Computed values

ZnCu<sub>2</sub>SiTe<sub>2</sub>Se<sub>2</sub> (C2) was studied in r2SCAN shifted to the HSE06 gap, where its RI (long-wavelength limit) equals 2.95, its ε<sub>∞</sub> equals 8.70, its refractive index at a wavelength of 589 nm equals 3.41, its double refraction at long wavelengths equals 0.127, its birefringence at a wavelength of 589 nm equals 0.225 and its energy at which direct absorption first reaches 1 per micrometre equals 1.43 eV.
K<sub>2</sub>ZnPb intermetallic (Cmcm) was studied in r2SCAN shifted to the HSE06 gap, where its refractive index n<sub>a</sub> at 589 nm equals 3.13, its refractive index n<sub>b</sub> at 589 nm equals 5.20 and its refractive index at 589 nm for light polarized along c equals 4.56.
the strontium rhodium palladium silicide SrRhPdSi<sub>2</sub> (I-4m2) was studied in DFT (r2SCAN), where its occupation n_4d per Rh atom equals 8.5, its occupied Rh 4d band center relative to the Fermi level equals -3.08 eV, its occupation n_4d per Pd atom equals 9.3, its occupied Pd 4d band center relative to the Fermi level equals -4.22 eV, its occupation n_3p per Si atom equals 3.0 and its occupied Si 3p band center relative to the Fermi level equals -3.46 eV.
Within DFT (r2SCAN), the molybdenum phosphide MoP (I4<sub>1</sub>md) is found to have an optical reflectivity R at 450 nm of 49 %, an optical reflectivity R at 550 nm of 49 %, an optical reflectivity R at 633 nm of 48 % and an optical reflectivity R at 650 nm of 47 %.
Within r2SCAN+U+rVV10 shifted to the HSE06 gap, the sodium yttrium manganese bromide NaYMnBr<sub>6</sub> (P-31c) is found to have a RI (long-wavelength limit) of 1.86, an ε<sub>∞</sub> of 3.44, a refractive index at a wavelength of 589 nm of 1.90, a double refraction at long wavelengths of 0.022, a birefringence at a wavelength of 589 nm of 0.025 and a ν<sub>d</sub> of 29.
NiO2 (P63mc) was studied in r2SCAN+U+rVV10, where its energy separation between the two highest valence bands equals 0.00 eV.
Within DFT (r2SCAN), YScPdZn (P4mm) is found to have an absorption cross section per particle volume (C<sub>abs</sub>/V) for a small sphere immersed in water, 400 to 700 nm of 26 μm²/μm³ and an absorption cross section per particle volume (C<sub>abs</sub>/V) for a small sphere immersed in water, 700 to 1350 nm of 6.3 μm²/μm³.
Within r2SCAN+U+rVV10, Cs3Cu2CdBr9 (P-3m1) is found to have a real permittivity ε′ at 633 nm of 0.64 and a dielectric loss factor ε″ at 633 nm wavelength of 0.75.